Calculated properties

interstitial H at the Σ11 (113)[1-10] symmetric tilt grain boundary in fluorite CoSi2, segregant areal density 1.07 nm^-2
functional: r2SCAN
remark: not checked against measurements
energy of segregation from the same kind of site in bulk CoSi2 to the most stable site (negative if bound): -0.51 eV